Computed values

compound	system	functional	mode kinetic energy fraction on the defect H	mode kinetic energy fraction on the defect O	angle of the mode eigenvector to the crystallographic c axis at the defect's hydrogen atom [°]
low quartz (SiO₂)	O interstitial adjacent to H in an interstitial position (Oᵢ–Hᵢ), charge +1, C1 symmetry, local vibrational mode: the highest of 3, mainly a stretch of O-H	r²SCAN	0.93	0.07	58